* gas-phase reaction GaCpMe2 → GaCpMe + Me: a collision-limit estimate on ωB97M-V//PBE0-D3(BJ) (remark: not checked against measurements) upper-bound log10 k(p→∞) at 200 °C, with k in s⁻¹ -15.1, upper-bound log10 k(p→∞) at 300 °C, with k in s⁻¹ -9.3, upper-bound log10 k(p→∞) at 400 °C, with k in s⁻¹ -5.1
* gas-phase reaction IrBr → Ir + Br: a collision-limit estimate on r2SCAN-D4//PBE0-D3(BJ) (remark: not checked against measurements; spin-orbit coupling is treated only roughly) upper-bound log10 k(p→∞) at 200 °C, with k in s⁻¹ -19.3, upper-bound log10 k(p→∞) at 300 °C, with k in s⁻¹ -13.3, upper-bound log10 k(p→∞) at 400 °C, with k in s⁻¹ -9.1
* gas-phase reaction BiCl → Bi + Cl: a collision-limit estimate on PBE0-D3(BJ) (remark: not checked against measurements; spin-orbit coupling is treated only roughly) upper-bound log10 k(p→∞) at 200 °C, with k in s⁻¹ -18.3, upper-bound log10 k(p→∞) at 300 °C, with k in s⁻¹ -12.5, upper-bound log10 k(p→∞) at 400 °C, with k in s⁻¹ -8.4
* the gas-phase reaction Ir(EtCp)(C2H4)2 → Ir(C2H4)2 + EtCp: a collision-limit estimate on ωB97M(2)//PBE0-D3(BJ) (remark: not checked against measurements; far from the other functionals) upper-bound log10 k(p→∞) at 200 °C, with k in s⁻¹ -23.8, upper-bound log10 k(p→∞) at 300 °C, with k in s⁻¹ -16.1, upper-bound log10 k(p→∞) at 400 °C, with k in s⁻¹ -10.7
* gas-phase reaction TeMe(NCO) → TeMe + NCO: a collision-limit estimate on r2SCAN-D4//PBE0-D3(BJ) (remark: not checked against measurements; spin-orbit coupling is treated only roughly) upper-bound log10 k(p→∞) at 200 °C, with k in s⁻¹ -9.1, upper-bound log10 k(p→∞) at 300 °C, with k in s⁻¹ -4.4, upper-bound log10 k(p→∞) at 400 °C, with k in s⁻¹ -1.2
* gas-phase reaction SiCl3(Me-amd) → SiCl2(Me-amd) + Cl, Me-amd: N,N'-dimethylacetamidinato: a collision-limit estimate on ωB97M(2)//PBE0-D3(BJ) (remark: not checked against measurements) upper-bound log10 k(p→∞) at 200 °C, with k in s⁻¹ -32.3, upper-bound log10 k(p→∞) at 300 °C, with k in s⁻¹ -23.6, upper-bound log10 k(p→∞) at 400 °C, with k in s⁻¹ -17.4
* gas-phase reaction [Mg(OEt)2]2 → 2 Mg(OEt)2: a collision-limit estimate on r2SCAN-D4//PBE0-D3(BJ) (remark: not checked against measurements) upper-bound log10 k(p→∞) at 200 °C, with k in s⁻¹ -11.8, upper-bound log10 k(p→∞) at 300 °C, with k in s⁻¹ -6.3, upper-bound log10 k(p→∞) at 400 °C, with k in s⁻¹ -2.4
* gas-phase reaction [CuI]2 → 2 CuI: a collision-limit estimate on ωB97M(2)//PBE0-D3(BJ) (remark: not checked against measurements) upper-bound log10 k(p→∞) at 200 °C, with k in s⁻¹ -10.4, upper-bound log10 k(p→∞) at 300 °C, with k in s⁻¹ -5.6, upper-bound log10 k(p→∞) at 400 °C, with k in s⁻¹ -2.3
* gas-phase reaction TeMe(vinyl) → TeMe + vinyl: a collision-limit estimate on ωB97M-V//PBE0-D3(BJ) (remark: not checked against measurements; spin-orbit coupling is treated only roughly) upper-bound log10 k(p→∞) at 200 °C, with k in s⁻¹ -9.5, upper-bound log10 k(p→∞) at 300 °C, with k in s⁻¹ -4.7, upper-bound log10 k(p→∞) at 400 °C, with k in s⁻¹ -1.3
* gas-phase reaction [Sc(vinyl)3]2 → 2 Sc(vinyl)3: a collision-limit estimate on r2SCAN-D4//PBE0-D3(BJ) (remark: not checked against measurements) upper-bound log10 k(p→∞) at 200 °C, with k in s⁻¹ 1.9, upper-bound log10 k(p→∞) at 300 °C, with k in s⁻¹ 5.0, upper-bound log10 k(p→∞) at 400 °C, with k in s⁻¹ 7.3
* gas-phase reaction SnCl3 → SnCl2 + Cl: a collision-limit estimate on ωB97M(2)//PBE0-D3(BJ) (remark: not checked against measurements) upper-bound log10 k(p→∞) at 200 °C, with k in s⁻¹ -3.2, upper-bound log10 k(p→∞) at 300 °C, with k in s⁻¹ 0.2, upper-bound log10 k(p→∞) at 400 °C, with k in s⁻¹ 2.6
* gas-phase reaction MoCl3(OH)2 → MoCl3(OH) + OH: a collision-limit estimate on CCSD(T)//PBE0-D3(BJ) (remark: not checked against measurements) upper-bound log10 k(p→∞) at 200 °C, with k in s⁻¹ -12.1, upper-bound log10 k(p→∞) at 300 °C, with k in s⁻¹ -6.8, upper-bound log10 k(p→∞) at 400 °C, with k in s⁻¹ -3.1